Simulation summary

Within SevenNet-l3i5 (machine-learned potential), RbSnTe2 (I4/mcm) is found to have a ΔH$_f$ of -0.58 eV atom⁻¹.
Within HSE06, MgCd$_2$ZnTe$_4$ (R3m) (ordering with R3m symmetry, 20% of pairs unlike) is found to have a ΔH$_f$ of -0.69 eV atom⁻¹.
Within r²SCAN+D4, Ba4Cu2Au (P1) (P1 order) (remark: doubtful: it includes the strain energy of another functional's geometry) is found to have a ΔH$_f$ of -0.13 eV atom⁻¹.
Pt$_2$ZnPb$_2$ (P$\bar{3}$m1) was studied in LDA, where its ΔH$_f$ equals -0.18 eV atom⁻¹.
CoPdZrSi2 (F222) (F222 order) was studied in GAM (remark: doubtful: it includes the strain energy of another functional's geometry), where its ΔH$_f$ equals -0.81 eV atom⁻¹.
Within PET-OMat-S (machine-learned potential), MgAuSn2 (Cmcm) is found to have a ΔH$_f$ of -0.18 eV atom⁻¹.
Cd$_2$InSbO$_6$ (R3) was studied in MACE-MPA-0 (machine-learned potential), where its ΔH$_f$ equals -1.50 eV atom⁻¹.
Within MS0, Ge$_2$SnSiP$_4$ (I$\bar{4}$) (remark: doubtful: it includes the strain energy of another functional's geometry) is found to have a ΔH$_f$ of 0.22 eV atom⁻¹.
Within RPA@r²SCAN, Zr$_3$O (P6$_3$22) is found to have a ΔH$_f$ of -1.48 eV atom⁻¹.
Within r²SCAN, HfPdBi (P$\bar{6}$2m) is found to have a ΔH$_f$ of -0.19 eV atom⁻¹.
Within PBEsol, Cr$_3$Fe$_3$Ga$_2$ (Pmmm) (remark: doubtful) is found to have a ΔH$_f$ of 0.01 eV atom⁻¹.
GeSe (Pmma) was studied in RPA@r²SCAN, where its ΔH$_f$ equals -0.18 eV atom⁻¹. Measurements on GeSe (Pnma) find a formation enthalpy of -50.3 kJ/mol (298.15 K, fluorine combustion calorimetry).